## Ge on Ga's site near the interface of amorphous SiO2 on amorphous InGaZnO4, 2.5 Å into the amorphous InGaZnO4 from interface 1
TASK results
remark: one site in one model; shallow levels aren't counted
stable charge across the gap of amorphous InGaZnO4: 1 e

## defect complex of an oxygen vacancy and an added chlorine atom near the a-Al2O3/a-InGaZnO4 heterointerface, 0.2 Å deep in a-InGaZnO4, measured from interface 1
HSE06 results
remark: one site in one model; shallow levels aren't counted
stable charge across the gap of amorphous InGaZnO4: 1 e